Simulation summary

## gaseous Ga2(OtBu)6 in the saturated vapor over solid Ga2(OtBu)6, molecular crystal, space group P-1, 1 formula unit per primitive cell, hypothetical packing copied from the In analogue, an ordered model of a disordered crystal
rev-vdW-DF2 results
remark: this method missed its lab check on differences between like compounds; melting and decomposition are ignored; this method overstates metal-organics' vapor pressures, on average over tenfold; this functional's sublimation energies depend on the pseudopotentials
mole fraction (at the temperature where the vapor pressure is 1 Torr): 1

## amorphous TiO2 with 4.1 OH per nm², reaction O-H* + TiCl4 → O-TiCl3* + HCl at a full inhibitor layer of aniline (bound by aniline + OH* → C6H6N* + H2O; 2.7 per nm²), less one molecule per cell,, 1.46 nm² cell, gas at 10 Pa
transition-state theory on r2SCAN+rVV10 results
remark: not checked against measurements; one patch of a glass that a learned potential made; with estimated vibrations
log10 of the net rate per site in s⁻¹, ignoring competing reactions (150 °C): 1.1
log10 of the net rate per site in s⁻¹, ignoring competing reactions (250 °C): 3.5
log10 of the net rate per site in s⁻¹, ignoring competing reactions (350 °C): 4.1

## amorphous In-Ga-Zn oxide (In:Ga:Zn = 1:1:4), O atom (neighbours Zn at 1.88 Å (which has 3 O), Zn at 2.11 Å (4 O), In at 2.15 Å (6 O), In at 2.21 Å (6 O); 2.75 Å from the defect) at an O vacancy holding one H (charge +1; as H on metal; the missing O was bonded to 1 Ga and 2 Zn; nearest metals Zn at 1.9 Å, Ga at 1.9 Å, Zn at 2.3 Å, Zn at 3.5 Å and In at 3.6 Å)
LAK on r2SCAN geometries results
remark: such values missed their lab check; a learned potential made the glass
quadrupole coupling C_Q of ¹⁷O: -1.62 MHz
field-gradient asymmetry η: 0.88

## gaseous S2Cl2, name: disulfur dichloride
B2GP-PLYP-D3(BJ)//ωB97X-D3(BJ) results
vertical ionization energy: 9.90 eV
adiabatic ionization energy: 9.30 eV
adiabatic electron affinity: 2.12 eV

## amorphous Ga-Zn oxide (Ga:Zn = 2:1), O atom (bonded to 2 Ga and 1 Zn; 3.26 Å from the defect) (the lower in shift of 2 such) at an O vacancy (charge +2; the missing O was bonded to 3 Ga; nearest metals Ga at 2.4 Å, Ga at 2.5 Å, Ga at 2.6 Å, Ga at 2.8 Å and Zn at 3.0 Å)
DFT-r2SCAN results
remark: not checked against measurements; a learned potential made the glass; includes a lasting rearrangement of the glass; without the cell's charged background, about 0.2 eV higher per unit of positive charge; with the core hole its sign may differ
initial-state O 1s binding-energy shift (relative to its element's mean in the defect-free film): -0.67 eV
initial-state O 1s binding-energy shift (relative to the same atom without the defect): -0.27 eV

## adsorbate-free Cu (111) facet, N atom (bonded to H, and to 3 Cu of the surface) of intact adsorbed NH, coverage 1.14 per nm²
r2SCAN+rVV10 results
bond length N-H: 1.01 Å
bond length N-Cu (to the surface): 1.88 Å
height above the adsorbate-free surface's top heavy atom: 1.2 Å

## SiFCH3 adsorbed on Si-terminated PtSi(011) (axes b < a < c)
rev-vdW-DF2 results
remark: this method missed its lab check
formation energy (against CH4(g), SiH4(g), HF(g) and H2(g)): -1.53 eV

## gas-phase dissociation AlMe(hfac) → AlMe + hfac, hfac: hexafluoroacetylacetonato
ωB97M-V//ωB97X-D3(BJ) results
remark: not checked against measurements
bond dissociation energy at 0 K: 5.22 eV

## gas-phase dissociative electron attachment e⁻ + GeH3(tBu) → GeH3 + tBu⁻
B2GP-PLYP-D3(BJ)//ωB97X-D3(BJ) results
remark: not checked against measurements
thermochemical threshold energy at 0 K: 3.13 eV

## splitting of the B(OH)F-OSi(OH)3 cluster (borosilicate glass model) at its B-O linkage by HF with H3O⁺ participation in aqueous medium, 3 further explicit waters, etchant at 1 mol/L, its parts already together, associative path
ωB97M-V/C-PCM//B3LYP-D4 results
remark: this method missed its lab check; the change with temperature is unreliable; rough, as its top isn't a saddle
log10 of the Eyring rate per bond in s⁻¹ (80 °C, 1 mol/L of preassociated etchant): 5.7

## a-HfO2 with an OH site density of 6.7 sites/nm², MoCl5 adsorbed on a full inhibitor layer of (dimethylamino)trimethylsilane (bound by SiMe3(NMe2) + H* → SiC3H9* + C2H7N; 2.5 per nm²), 1.19 nm² cell
transition-state theory on optB88-vdW//r2SCAN+rVV10 results
remark: not checked against measurements; one patch of a glass that a learned potential made; with estimated vibrations
Arrhenius activation energy of molecular desorption (400 °C): 0.78 eV
log10 of the rate constant of molecular desorption in s⁻¹ (250 °C): 9.0
log10 of the rate constant of molecular desorption in s⁻¹ (400 °C): 10.7
log10 of the rate constant of molecular desorption in s⁻¹ (550 °C): 11.8

## the gas-phase oxidative addition Mo(CO)5 + H2O → MoH(OH)(CO)5
transition-state theory with Eckart tunneling on CCSD(T)//ωB97X-D3(BJ) results
remark: the same calculation in ωB97M-V missed its lab check on rates; may be far slower at low pressure; its basis overbinds saddles with such heavy atoms, so the barrier is probably too low
log10 of the rate constant in cm³ molecule⁻¹ s⁻¹ (100 °C, high-pressure limit): -26.7
log10 of the rate constant in cm³ molecule⁻¹ s⁻¹ (200 °C, high-pressure limit): -23.8
log10 of the rate constant in cm³ molecule⁻¹ s⁻¹ (300 °C, high-pressure limit): -21.8
log10 of the rate constant in cm³ molecule⁻¹ s⁻¹ (400 °C, high-pressure limit): -20.3

## dehydrated a-SiO2 (strained, exposed Si sites, 1.4 free OH nm⁻²), O atom (in CO2; bonded to C; accepting an H bond from O) of reacted CO2 (inserted into a surface Si-O bond), coverage 0.69 per nm²
PBEsol ΔSCF on r2SCAN+rVV10 geometries results
remark: its lab check passed, but had no case like this; one small patch, and a learned potential made the glass; the surface is metastable, as it has a lower form; other products may be lower
core-level O 1s binding energy (from the vacuum level of the adsorbate-free surface, calibrated to one measured line): 538.05 eV
core-level O 1s binding-energy shift (relative to the substrate's own line): -0.12 eV

## wurtzite gallium nitride (P63mc), W incorporated on the Ga sublattice (W_Ga)
DFT-HSE06 results
distance from the W atom to its nearest neighbour, N (charge +3): 1.86 Å
displacement of the W atom from the lattice site (charge +3): 0.03 Å
distance from the W atom to its nearest neighbour, N (charge +2): 1.91 Å
displacement of the W atom from the lattice site (charge +2): 0.07 Å
distance from the W atom to its nearest neighbour, N (charge +1): 1.97 Å
displacement of the W atom from the lattice site (charge +1): 0.10 Å

## gas-phase ion-pair formation e⁻ + Ru(CO)3(CNMe) → Ru(CO)2(CNMe)⁻ + CO⁺ + e⁻, CNMe: methyl isocyanide
r2SCAN-D4//ωB97X-D3(BJ) results
remark: not checked against measurements
thermochemical threshold energy at 0 K: 14.32 eV

## amorphous InGaZnO4, O atom (bonded to 1 In and 3 Zn; 3.11 Å from the defect) at interstitial H (charge -1; as H on metal; nearest metals In at 1.9 Å, Ga at 2.0 Å, Zn at 2.6 Å, Ga at 3.1 Å and Zn at 3.4 Å)
LAK on r2SCAN geometries results
remark: such values missed their lab check; a learned potential made the glass; usually not the lowest form at this charge
quadrupole coupling C_Q of ¹⁷O: 3.01 MHz

## Cu2Al3 (P-3m1), antisite Cu on the Al sublattice (Cu_Al), site of multiplicity 2 and symmetry 3m.
PBEsol + dilute-defect thermodynamics with r2SCAN vibrations results
remark: not checked against measurements
log10 of the equilibrium concentration per lattice site at 400 °C (stoichiometric crystal): -2.3
log10 of the equilibrium concentration per lattice site at 400 °C (0.2 at.% excess Al): -2.3
log10 of the equilibrium concentration per lattice site at 400 °C (0.2 at.% excess Cu): -2.2

## YAG (YAG), Ta incorporated on the Y sublattice (Ta_Y), with the pure elements as reservoirs
DFT-HSE06 results
remark: a hybrid suits this metal reservoir poorly; not checked against measurements
formation energy with Fermi level in mid gap: 3.30 eV
most stable charge with Fermi level in mid gap: 2 e
formation energy with Fermi level at valence band top (charge +2): -3.00 eV
formation energy with Fermi level at valence band top (charge +1): 0.54 eV
formation energy with Fermi level at valence band top (charge 0): 5.54 eV
formation energy with Fermi level at valence band top (charge -1): 11.67 eV

## added fluorine atom in amorphous Ti35Al15N50, in one cell, at the highest saddle of the easiest endless path, with nearby atoms Ti 2.00, Al 2.27, N 2.28 Å away, without zero-point energy
RPBE on rescaled r2SCAN geometries results
remark: not checked against measurements; a most stable site has a host atom moved to another place, and a lower one may have been missed; for H in metallic glasses such barriers are mostly above the measured ones; a learned potential made the glass
activation energy of diffusion: 2.35 eV

## zincblende indium phosphide (F-43m), Ga incorporated on the P sublattice (Ga_P), net spin 2 μB at charge +2 and 3 μB at charge +1
DFT-r2SCAN results
remark: one charge is never the lowest (negative U); the same atoms are lower as another defect; the spin is unsure; one charge would lose its carrier to a band; such energies were too low in their lab check
vertical emission energy if radiative (electron capture at charge +2): 1.03 eV

## Cu3Au-type Ni3Sn, r2SCAN structure
DFT-PBEsol results
mean Fermi velocity: 1.80 ×10⁵ m/s

## bixbyite indium(III) oxide (Ia-3), Al interstitial defect (Al_i)
DD-RSH-CAM results
remark: a further charge may be stable; a lower state may be missing; this method missed its lab check
highest stable charge: 3 e
lowest stable charge: 0.00 e

## amorphous HfO2 on monolayer WSe2, O atom (bonded to 2 Hf at 1.93 to 1.99 Å with an angle of 109°; 0.0 Å from the defect's centre; 1.5 Å into the amorphous HfO2 from the interface) at an O dangling bond (backed by two Hf) (charge -1; 1.5 Å into the amorphous HfO2 from the interface) in a stack
PBEsol ΔSCF on HSE06+D3(BJ) geometries results
remark: atoms' shifts narrowly missed their lab check; one small model of the interface
core-level O 1s binding-energy shift (relative to the same atom without the defect): -2.39 eV
initial-state part of the O 1s shift (relative to the same atom without the defect): -1.69 eV
final-state (screening) part of the O 1s shift (relative to the same atom without the defect): -0.70 eV

## magnesium-doped ZrO2, antipolar orthorhombic phase (Pbca), 3.12% of cation sites doped, 1.56% of oxygen sites vacant as compensation, clamped to the polar phase's (111) plane at -2% biaxial strain, in its own lowest orientation, one quasi-random Zr31MgO63 cell
DFT-r2SCAN results
remark: not checked against measurements
shortest edge of the pseudocubic cell: 5.018 Å
middle edge of the pseudocubic cell: 5.075 Å
longest edge of the pseudocubic cell: 5.231 Å